Calculated properties

compound & space group & system & method & result & measured \\
\hline
TaVMoRh & F-43m & - & DFT (LDA) & density of states within about 0.2 eV of the Fermi level 1.151 states/eV per atom; mean Fermi velocity 2.632 10⁵ m/s & - \\
tetragonal CoV2 & I4/mcm & - & DFT-PBEsol & density of states within about 0.2 eV of the Fermi level 1.108 states/eV per atom; shear modulus (Hill average) 71.32 GPa; Young's modulus (Hill average) 193.5 GPa; elastic constant C11 325.3 GPa; elastic constant C12 191.6 GPa; elastic constant C13 147.6 GPa & - \\
orthorhombic Ag2Ti & Cmcm & fixed TiCu2 cell & DFT-PBEsol & density of states within about 0.2 eV of the Fermi level 0.493 states/eV per atom; resistivity times mean free path, ρλ (mean over directions) 66.59 10⁻¹⁶ Ω m² & - \\
monoclinic ZrLuBa2O6 & C2/m & - & AM05+U & density of states within about 0.2 eV of the Fermi level 1.018 states/eV per atom & - \\
tetragonal Al3Cu2Rh & P4/mmm & - & DFT (LDA) & density of states within about 0.2 eV of the Fermi level 0.341 states/eV per atom & - \\
MoNi5 & Cmmm & - & optB86b-vdW & density of states within about 0.2 eV of the Fermi level 0.908 states/eV per atom & - \\
tetragonal MoGe & P4/nmm & - & r2SCAN-L & density of states within about 0.2 eV of the Fermi level 0.313 states/eV per atom; mean Fermi velocity 4.394 10⁵ m/s & - \\
tetragonal GaMnGe & P4/nmm & (100)-plane biaxial strain: -3.6% & r2SCAN+rVV10 & density of states within about 0.2 eV of the Fermi level 0.377 states/eV per atom; spin polarisation near the Fermi level 33.63 %; largest spin moment on one atom 2.603 μB; energy relative to the unstrained cell 22.12 meV/atom; mean in-plane stress, positive in tension -7.337 GPa & unstrained GaMnGe (Cu2Sb type, P4/nmm): ordered moment = 1.66 μB (for Mn, M(I) site) \\